- CaAgZnSi<sub>2</sub> (space group I-4m2), biaxially strained by +3% in the (001) plane: DFT (LDA) (remark: without LO-TO splitting) highest zone-center phonon 466 cm⁻¹
- Pd<sub>4</sub>Au<sub>4</sub>Ge (space group I4/mmm): DFT-PBEsol calculated band gap 0.00 eV
- GeIn<sub>2</sub>S<sub>2</sub>Te<sub>2</sub> (space group R3m): rVV10 volume 26.9 Å³ per atom
- V<sub>2</sub>Co<sub>3</sub> (space group I4/mmm), at p = 16 GPa: r2SCAN+rVV10 density of states within about 0.2 eV of the Fermi level 0.765 states/eV per atom, spin polarisation near the Fermi level -12.49 %, largest spin moment on one atom 1.539 μB